DFT results

amorphous HfO2 with 6.7 OH per nm², then modified (added HCl: 0.8 per nm²), recoil ejection of H2O from the surface, COM kick to H₂O along the outward normal, 1 O-Hf bond to slab, group's O at depth 0.73 Å from topmost atom, A_cell = 1.19 nm², T = 0 K
functional: r2SCAN+rVV10 on r2SCAN geometries
remark: not checked against measurements; a learned potential made the glass
frozen-atom removal energy (to take neutral H2O far away with every atom frozen): 2.36 eV